r2SCAN+D3(BJ) predicts that SO3 (P2_1/c) (+3% biaxial strain in (010), no Poisson relaxation) has a nearest-neighbor distance averaged over all atoms of 1.463 Å, a shortest O–neighbor distance in the first coordination shell of 1.408 Å and a maximum first-shell O–neighbour separation r_max of 1.631 Å.
r2SCAN+D3(BJ) predicts that Nb2O2IBr3 (P1) (under uniaxial strain of +3% in the [010] direction, other dimensions fixed) has a nearest-neighbor distance averaged over all atoms of 2.261 Å, a shortest O–neighbor distance in the first coordination shell of 1.821 Å and a maximum first-shell O–neighbour separation r_max of 2.062 Å.
DFT (r2SCAN) gives Zr2VMo2 (R-3m) (fixed Ti2VMo2 cell) a nearest-neighbor distance averaged over all atoms of 2.651 Å and an average of the 14 shortest interatomic distances from the Zr site of 2.902 Å.
DFT (r2SCAN) predicts that Cd2Pb2ZnSe5 (R3m) (fixed Cd2Hg2ZnSe5 cell) has a nearest-neighbor distance averaged over all atoms of 2.592 Å and an average of the 4 shortest interatomic distances from the Pb site of 2.824 Å.
DFT (r2SCAN) gives Y3Al2InN6 (C2/m) (fixed Y3Sc2InN6 cell) a nearest-neighbor distance averaged over all atoms of 2.156 Å and an average of the 6 shortest interatomic distances from the Al site of 2.321 Å.
DFT (r2SCAN) gives Sr2Au (Pnnm) (+2.4% biaxial strain in (010), no Poisson relaxation) a nearest-neighbor distance averaged over all atoms of 3.162 Å, a shortest Sr–neighbor distance in the first coordination shell of 3.162 Å and a maximum first-shell Sr–neighbour separation r_max of 3.178 Å.
DFT (r2SCAN) gives Cd2HgZn3S6 (P3m1) (+2% biaxial strain in the (10-10) plane, other dimensions held) a nearest-neighbor distance averaged over all atoms of 2.427 Å, a shortest Zn–neighbor distance in the first coordination shell of 2.350 Å and a maximum first-shell Zn–neighbour separation r_max of 2.436 Å.
DFT (r2SCAN) predicts that TiPd2Cu (I4/mmm) (fixed HfPd2Cu cell) has a nearest-neighbor distance averaged over all atoms of 2.775 Å and an average of the 12 shortest interatomic distances from the Ti site of 2.784 Å.
HSE06+D3 gives Cd2Al2Se3Te2 (P-3m1) (fixed Mg2Al2Se3Te2 cell) a nearest-neighbor distance averaged over all atoms of 2.524 Å and an average of the 6 shortest interatomic distances from the Cd site of 2.788 Å.
DFT (PBEsol) predicts that Rb2ThAu2Te4 (C2/m) (fixed K2ThAu2Te4 cell) has a nearest-neighbor distance averaged over all atoms of 2.938 Å.
hybrid DFT (HSE06) gives CsLaO2 (P63/mmc) (on the lattice of FrLaO2) a nearest-neighbor distance averaged over all atoms of 2.660 Å and an average of the 6 shortest interatomic distances from the Cs site of 3.192 Å.
DFT (r2SCAN) predicts that PdAu2Zn (I-4m2) (on the lattice of NiAu2Zn) has a nearest-neighbor distance averaged over all atoms of 2.735 Å and an average of the 12 shortest interatomic distances from the Pd site of 2.752 Å.
DFT (r2SCAN) gives CuRh2Pt (I4/mmm) (on the lattice of IrRh2Pt) a nearest-neighbor distance averaged over all atoms of 2.715 Å and an average of the 12 shortest interatomic distances from the Cu site of 2.718 Å.
HSE06+D3 gives LaBrI2 (Cmcm) (+3% biaxial strain in (010), no Poisson relaxation) a nearest-neighbor distance averaged over all atoms of 3.151 Å, a shortest I–neighbor distance in the first coordination shell of 3.335 Å and a maximum first-shell I–neighbour separation r_max of 3.517 Å.
r2SCAN+D3(BJ) gives ZrHf2S2Se4 (P3m1) (on the lattice of ZrPt2S2Se4) a nearest-neighbor distance averaged over all atoms of 2.587 Å and an average of the 6 shortest interatomic distances from the Hf site of 2.605 Å.
DFT (r2SCAN) predicts that Ti4RhPd (P4/mmm) (-3% biaxial strain in the (001) plane, other dimensions held) has a nearest-neighbor distance averaged over all atoms of 2.659 Å, a shortest Pd–neighbor distance in the first coordination shell of 2.686 Å and a maximum first-shell Pd–neighbour separation r_max of 3.391 Å.
DFT (r2SCAN) predicts that TiAl2 (P6_3/mmc) (fixed ScAl2 cell) has a nearest-neighbor distance averaged over all atoms of 2.785 Å and an average of the 16 shortest interatomic distances from the Ti site of 3.163 Å.
DFT (r2SCAN) predicts that ScGaAl2N4 (Cmmm) (under uniaxial strain of +2.4% in the [100] direction, other dimensions fixed) has a nearest-neighbor distance averaged over all atoms of 2.094 Å, a shortest Ga–neighbor distance in the first coordination shell of 2.055 Å and a maximum first-shell Ga–neighbour separation r_max of 2.107 Å.
DFT (r2SCAN) predicts that hexagonal LiO (P63/mmc) (+3% shear strain between [0001] and [11-20]) has a nearest-neighbor distance averaged over all atoms of 1.773 Å, a shortest O–neighbor distance in the first coordination shell of 1.528 Å and a maximum first-shell O–neighbour separation r_max of 1.528 Å.
DFT (r2SCAN) predicts that CaF2-type NiSi2 (under uniaxial strain of +3% in the [110] direction, other dimensions fixed) has a nearest-neighbor distance averaged over all atoms of 2.343 Å, a shortest Si–neighbor distance in the first coordination shell of 2.343 Å and a maximum first-shell Si–neighbour separation r_max of 2.369 Å.
r2SCAN+D3(BJ) gives In3GaTe2SeS (Cm) ([001], [010] shear strain component = +4.5%) a nearest-neighbor distance averaged over all atoms of 2.590 Å, a shortest Te–neighbor distance in the first coordination shell of 2.665 Å and a maximum first-shell Te–neighbour separation r_max of 2.837 Å.
DFT (r2SCAN) gives Cs4BeAs2 (R-3m) (fixed Cs4BeP2 cell) a nearest-neighbor distance averaged over all atoms of 2.928 Å and a mean first-shell distance at the As site of 2.056 Å.
DFT (r2SCAN) predicts that ZnInF6 (R-3) ([0001], [1-100] shear strain component = +1.8%) has a nearest-neighbor distance averaged over all atoms of 1.947 Å, a shortest Zn–neighbor distance in the first coordination shell of 1.923 Å and a maximum first-shell Zn–neighbour separation r_max of 1.945 Å.
DFT (r2SCAN) gives MgHfSiO5 (Cc) (fixed MgTiSiO5 cell) a nearest-neighbor distance averaged over all atoms of 1.733 Å and an average of the 6 shortest interatomic distances from the Hf site of 2.042 Å.
DFT (r2SCAN) gives Ba2AgAs (R3m) (fixed Ba2AgP cell) a nearest-neighbor distance averaged over all atoms of 3.291 Å and an average of the 6 shortest interatomic distances from the As site of 3.214 Å.
DFT (r2SCAN) predicts that Ag3Pd (Pm-3m) (fixed Ag3Cu cell) has a nearest-neighbor distance averaged over all atoms of 2.821 Å and an average of the 12 shortest interatomic distances from the Pd site of 2.821 Å.
DFT (r2SCAN) predicts that Co8N (Fm-3m) (+3% shear strain between [001] and [110]) has a nearest-neighbor distance averaged over all atoms of 2.017 Å, a shortest Co–neighbor distance in the first coordination shell of 1.878 Å and a maximum first-shell Co–neighbour separation r_max of 2.573 Å.
DFT (r2SCAN) predicts that Ca2PdRh (Fm-3m) (fixed Ca2PdAu cell) has a nearest-neighbor distance averaged over all atoms of 3.082 Å and an average of the 8 shortest interatomic distances from the Rh site of 3.082 Å.
DFT (r2SCAN) gives KTlSeS (Ima2) (under uniaxial strain of +2.25% in the [010] direction, other dimensions fixed) a nearest-neighbor distance averaged over all atoms of 2.819 Å, a shortest Tl–neighbor distance in the first coordination shell of 2.586 Å and a maximum first-shell Tl–neighbour separation r_max of 2.690 Å.
DFT (r2SCAN) gives Mg4CdO5 (I4/m) (on the lattice of Mg4ZnO5) a nearest-neighbor distance averaged over all atoms of 2.011 Å and an average of the 6 shortest interatomic distances from the Cd site of 2.204 Å.
HSE06+D3 predicts that As2S2Se (R-3m) (fixed Sb2S2Se cell) has a nearest-neighbor distance averaged over all atoms of 2.614 Å and an average of the 6 shortest interatomic distances from the As site of 2.699 Å.
hybrid DFT (HSE06) predicts that CsAcSeTe (R3m) (under uniaxial strain of -2.4% in the [0001] direction, other dimensions fixed) has a nearest-neighbor distance averaged over all atoms of 3.328 Å, a shortest Te–neighbor distance in the first coordination shell of 3.324 Å and a maximum first-shell Te–neighbour separation r_max of 3.324 Å.